DFT results

- TaReSi4 [C2/m], (100) surface, 4.0 Å film: PBE average DOS within approximately ±0.2 eV of the Fermi level 0.980 states/eV per atom
- GaSe, 2D form: PBE+D4 conduction band minimum below the vacuum level 4.02 eV
- ordered Zn<sub>0.25</sub>Cd<sub>0.75</sub>S [P-43m]: PBEsol+D3(BJ) mean atomic volume 22.9 Å³ per atom
- Sc<sub>4</sub>YN<sub>5</sub> (001) surface [I4/m], 9.1 Å film: r²SCAN calculated bandgap 0.55 eV
- PtZrSe<sub>4</sub>, 2D form: GFN1-xTB (tight binding) (remark: doubtful: the cell and its end members may not have kept one structure) mixing energy relative to isostructural PtSe<sub>2</sub> and ZrSe<sub>2</sub> sheets -139.7 meV per atom
- B2 CoTi [Pm-3m]: r²SCAN average DOS within approximately ±0.2 eV of the Fermi level 0.619 states/eV per atom, average Fermi velocity 4.150 10⁵ m/s, largest on-site spin moment 1.339 μ_B
- 2H-MoS2 [P63/mmc], Bi substituting for Mo, 1 in 8: HSEsol (remark: doubtful: the k-mesh, or the interpolation on it, may be too coarse) total spin magnetic moment of the cell 1 μ_B, largest on-site spin moment 0.263 μ_B
- CuPt-ordered In<sub>0.5</sub>Al<sub>0.5</sub>P: AM05 (remark: doubtful: it includes the strain energy of another functional's geometry) E<sub>form</sub> -0.34 eV per atom
- ThSb, (001) film, about 13 Å thick: PBEsol lattice parameter along the a axis 4.451 Å, average distance from each atom to its closest neighbor 3.120 Å, separation of the outermost nuclei along the surface normal 9.968 Å
- spinel ZnIn2O4 [Fd-3m]: PBE+D3(BJ) (remark: doubtful: it includes the strain energy of another functional's geometry) E<sub>form</sub> -1.53 eV per atom
- GaS, 2D form: HSE06@PBE VBM depth below vacuum 6.47 eV
- Ba2GeSe2TeS [Pm]: PBEsol (remark: doubtful: the cell and its end members may not have kept one structure) mixing enthalpy with respect to P21/m Ba<sub>2</sub>GeSe<sub>2</sub>Te<sub>2</sub> and P21/m Ba<sub>2</sub>GeSe<sub>2</sub>S<sub>2</sub> 17.89 meV per atom
- ordered GaSb<sub>0.25</sub>As<sub>0.75</sub> [P-43m], neutral point defect V<sub>Sb</sub>, 32-atom cell, from the pure elements: PET-OMat-S (machine-learned potential) defect formation energy 2.42 eV
- rock-salt TiC [Fm-3m], (001) surface, 17.2 Å film: PBE surface energy 1.68 J/m^2; vs measured: TiC (Fm-3m): mean surface energy 1.19 J/m² (polycrystal)
- cubic perovskite cesium cadmium fluoride [Pm-3m, cubic], neutral Cd vacancy, 40-atom simulation cell: PBEsol (remark: doubtful: the moment doesn't fit the electron count, so bands are partly filled on this k-mesh) total spin magnetic moment of the cell 0.750 μ_B, largest on-site spin moment 0.034 μ_B
- AlGa<sub>5</sub>PN<sub>2</sub>As<sub>3</sub> [Pm]: PBE+D3(BJ) (remark: doubtful: it includes the strain energy of another functional's geometry) mixing enthalpy with respect to Pm Ga<sub>5</sub>AlP<sub>3</sub>As<sub>3</sub> and Pm Ga<sub>5</sub>AlN<sub>3</sub>As<sub>3</sub> 53.94 meV per atom